Simulation summary

| compound | symmetry | system | method | theoretical smallest valence-to-conduction band gap at the same k-point [eV] |
|---|---|---|---|---|
| HfS3SeZr | P3m1 | - | HSE06@PBE | 2.290 |
| Al4As3Sb | R3m | +1% biaxial strain in the (0001) plane | DFT (r2SCAN) | 1.031 |
| AgAlO2 | P63/mmc | +1.5% biaxial strain in the (0001) plane | HSE06@PBE | 4.317 |
| P2S6Zr | Fdd2 | on the lattice of TiP2S6 | revPBE | 2.077 |